compound; case; functional; remark; relaxation volume ΔV_rel of the 0 charge state [Å^3]
alpha-alumina; Na_{Al} center, global-minimum configuration found for each charge state; HSEsol; not checked against measurements; 9.2